Simulation summary

[r2SCAN+rVV10] TcOCl2 (space group C2/m): average Bader charge of Tc = 1.82 e, average Bader charge of O = -0.91 e, average Bader charge of Cl = -0.45 e
[DFT (r2SCAN)] CaC2O4 (space group Pmna): average Bader charge of Ca = 1.67 e, average Bader charge of C = 1.76 e, average Bader charge of O = -1.30 e
[r2SCAN+rVV10] NdCeRb2Se4 (space group P2/m): average Bader charge of Rb = 0.79 e, average Bader charge of Ce = 1.82 e, average Bader charge of Nd = 1.89 e, average Bader charge of Se = -1.32 e
[DFT (r2SCAN)] HfMgSc2 (space group R-3m): average Bader charge of Sc = 0.84 e, average Bader charge of Mg = -0.57 e, average Bader charge of Hf = -1.12 e
[DFT (r2SCAN)] Pt2Ru3Ta2 (space group C2/m): average Bader charge of Ta = 1.49 e, average Bader charge of Ru = -0.36 e, average Bader charge of Pt = -0.96 e
[DFT (r2SCAN)] TiCr2Ag3Se6 (space group C2/m): average Bader charge of Ag = 0.28 e, average Bader charge of Cr = 1.27 e, average Bader charge of Ti = 1.64 e, average Bader charge of Se = -0.83 e
[DFT (r2SCAN)] AmCuOS (space group P4/nmm): average Bader charge of Cu = 0.44 e, average Bader charge of Am = 1.95 e, average Bader charge of O = -1.28 e, average Bader charge of S = -1.11 e
[DFT (r2SCAN)] ZnPdYCa (space group Amm2): average Bader charge of Ca = 1.32 e, average Bader charge of Y = 1.55 e, average Bader charge of Pd = -1.80 e, average Bader charge of Zn = -1.07 e
[DFT (r2SCAN)] BiPd8As2 (space group P-1): average Bader charge of Pd = -0.12 e, average Bader charge of Bi = 0.61 e, average Bader charge of As = 0.17 e
[r2SCAN+rVV10] ZrTh2Ba3As6 (space group C2/m): average Bader charge of Ba = 1.30 e, average Bader charge of Th = 2.01 e, average Bader charge of Zr = 1.85 e, average Bader charge of As = -1.63 e
[DFT (r2SCAN)] Au2AgMg3 (space group P-3m1): average Bader charge of Mg = 1.60 e, average Bader charge of Ag = -1.03 e, average Bader charge of Au = -1.88 e
[DFT (r2SCAN)] PdSbS (space group Pca21): average Bader charge of Pd = -0.07 e, average Bader charge of Sb = 0.74 e, average Bader charge of S = -0.67 e
[DFT (r2SCAN)] NaPF6 (space group Fm-3m): average Bader charge of Na = 0.93 e, average Bader charge of P = 4.02 e, average Bader charge of F = -0.82 e
[DFT (r2SCAN)] Mo2KS4 (space group P2): average Bader charge of K = 0.84 e, average Bader charge of Mo = 1.33 e, average Bader charge of S = -0.87 e
[DFT (r2SCAN)] Al2Ga2GeO8 (space group C2/m): average Bader charge of Ga = 2.03 e, average Bader charge of Al = 2.57 e, average Bader charge of Ge = 2.57 e, average Bader charge of O = -1.47 e
[DFT (r2SCAN)] RhLa6Ge2 (space group P-62m): average Bader charge of La = 0.98 e, average Bader charge of Rh = -2.06 e, average Bader charge of Ge = -1.90 e
[DFT (r2SCAN)] Li3SbS4 (space group I-42m): average Bader charge of Li = 0.89 e, average Bader charge of Sb = 1.70 e, average Bader charge of S = -1.09 e
[DFT (r2SCAN)] Ga2NbTi3C2 (space group P3m1): average Bader charge of Ti = 1.52 e, average Bader charge of Nb = 1.23 e, average Bader charge of Ga = -0.88 e, average Bader charge of C = -2.01 e
[DFT (r2SCAN)] MgYSi3 (space group Cmcm): average Bader charge of Y = 1.61 e, average Bader charge of Mg = 1.60 e, average Bader charge of Si = -1.07 e
[DFT (r2SCAN)] SnAu2Mg (space group Pm): average Bader charge of Mg = 1.61 e, average Bader charge of Au = -1.14 e, average Bader charge of Sn = 0.67 e
[DFT (r2SCAN)] AuVNb (space group P-1): average Bader charge of Nb = 0.38 e, average Bader charge of V = 0.47 e, average Bader charge of Au = -0.85 e
[DFT (r2SCAN)] Pt4YSr (space group F-43m): average Bader charge of Sr = 1.33 e, average Bader charge of Y = 1.80 e, average Bader charge of Pt = -0.78 e
[DFT (r2SCAN)] AlNb4Ti4 (space group Fmmm): average Bader charge of Ti = 0.71 e, average Bader charge of Nb = -0.47 e, average Bader charge of Al = -0.96 e
[DFT (r2SCAN)] Pd2B (space group Pnnm): average Bader charge of Pd = -0.10 e, average Bader charge of B = 0.21 e